Compound, Space group, Method, Result
CMgMnRh2, P4/mmm, r²SCAN, formation energy per atom -0.29 eV/atom
Cl6CoMnNa, C2/c, r²SCAN+U, zz component of the Na electric-field-gradient tensor in its principal axis system -0.78 ×10²¹ V/m²; electric field gradient asymmetry η at the sodium nucleus 0.29; magnitude of CQ(Na) 1.97 MHz; maximum sodium nuclear quadrupole resonance (NQR) frequency 0.998 MHz; zz component of the Co electric-field-gradient tensor in its principal axis system 7.72 ×10²¹ V/m²; electric field gradient asymmetry η at the cobalt nucleus 0.76
PPdSr, P2_13, r²SCAN, strontium 4d density of states at the Fermi energy per eV per strontium atom 0.16; palladium 4d density of states at the Fermi energy per eV per palladium atom 0.16; phosphorus 3p density of states at the Fermi energy per eV per phosphorus atom 0.21
At4Li2Zn, I-42m, r²SCAN+rVV10, occupation n_3d per Zn atom 10; band center ε_3d − E_VBM of occupied Zn states -6.23 eV; occupation n_6p per At atom 5.6; band center ε_6p − E_VBM of occupied At states -1.32 eV
Au2Ga2MgZn2, C2/m, r²SCAN, shear modulus G 20.7 GPa; elastic modulus (E) 57.6 GPa; Poisson's ratio σ 0.39; density ρ 9.48 g/cc; K 83.0 GPa; universal elastic anisotropy index 2.7
AlCuZr4, P4/mcc, r²SCAN, avg. Bader charge (Zr) 0.66 e; avg. Bader charge (Cu) -1.37 e; avg. Bader charge (Al) -1.24 e
F5SrW, C2/c, r²SCAN+U, bulk modulus B 67 GPa
CaLa4N4, I4/m, r²SCAN, zz component of the Ca electric-field-gradient tensor in its principal axis system 6.17 ×10²¹ V/m²; electric field gradient asymmetry η at the calcium nucleus 0.00; magnitude of CQ(Ca) 6.08 MHz; maximum calcium nuclear quadrupole resonance (NQR) frequency 1.30 MHz; zz component of the La electric-field-gradient tensor in its principal axis system 14.5 ×10²¹ V/m²; electric field gradient asymmetry η at the lanthanum nucleus 0.01
C10H14GeN6O4, C2/c, r²SCAN+rVV10, computed smallest direct gap 3.13 eV
H7Na3Os, P4_2/mnm, r²SCAN, elastic tensor component C11 64.8 GPa; elastic tensor component C12 12.8 GPa; elastic tensor component C13 16.3 GPa; elastic tensor component C33 63.8 GPa; elastic tensor component C44 18.0 GPa; elastic tensor component C66 13.5 GPa
Ag5Ba6Ge, Immm, r²SCAN, imaginary part of the interband dielectric function at 3 eV 8.9; imaginary part of the interband dielectric function at 5 eV 5.0
As3InRh4Sr2, P-4m2, r²SCAN, real part of the relative permittivity at 633 nm -4.3; imaginary relative permittivity (2nk) at 633 nm 15